Computed values

pristine Mo(110) compared to a-SiO2 with a surface OH density of 4.1 per nm², initial uptake of Hf(NO3)4 with no inhibitor, p_precursor = 10 Pa; transition-state theory on rev-vdW-DF2//r2SCAN+rVV10 (no better than guessing on published processes) (remark: this method missed its lab check on sticking probabilities; first steps on ideal surfaces, not a film's selectivity; one patch of a glass that a learned potential made; the slab has a lower form; this approach missed its lab check on selectivity; uptake on Mo(110) may be too high); log10 of the uptake rate ratio of Mo(110) to SiO2 at 150 °C: 4.7; log10 of the uptake rate ratio of Mo(110) to SiO2 at 250 °C: 5.0; log10 of the uptake rate ratio of Mo(110) to SiO2 at 350 °C: 5.2